DFT results

Crystal; Space group; System; Functional; Result
YNiSn; P-62m; (10-10) surface, 12.5 Å film; optPBE-vdW; density of states within about 0.2 eV of the Fermi energy 0.668 states/eV per atom
CoRh (101); P4/mmm, No. 123; film thickness 10.5 Å; LDA; "density of states within about 0.2 eV of the Fermi energy 1.865 states/eV per atom; near-E_F spin polarization -9.25 %; highest spin magnetic moment among all atomic sites 1.711 μB"
hexagonal AlGdPd; -; -; optPBE-vdW; "density of states within about 0.2 eV of the Fermi energy 0.732 states/eV per atom; near-E_F spin polarization -6.38 %; highest spin magnetic moment among all atomic sites 6.785 μB"
AgNi₂Sn; Ama2, No. 40; -; rMS-RPBEl; density of states within about 0.2 eV of the Fermi energy 0.645 states/eV per atom
Cu3Al4; R-3m; -; TASK; density of states within about 0.2 eV of the Fermi energy 0.287 states/eV per atom
Ca₆FO₅ (010); C2/m, No. 12; film thickness 5.1 Å; HSE06; density of states within about 0.2 eV of the Fermi energy 0.241 states/eV per atom
In5P2Sb3; -; (010) film, about 9 Å thick (on the ordered crystal's own axes); PBEsol; density of states within about 0.2 eV of the Fermi energy 0.599 states/eV per atom
GaRhSr₂ (112̄0); R3m, No. 160; film thickness 6.4 Å; vdW-DF-cx; density of states within about 0.2 eV of the Fermi energy 0.759 states/eV per atom